Simulation summary

C at an interstitial site near the interface of nitrided SiO₂ on 4H-SiC(11-20), within the a-SiO₂ film, 5.3 Å away from interface no. 2, (1 O, 1 Si)-coordinated at net charge +2, (1 O, 2 Si)-coordinated at net charge -1 by r²SCAN (remark: one site in one model; shallow levels aren't counted; includes a wider rearrangement of the stack) → stable charge across the gap of 4H-SiC 0.00 e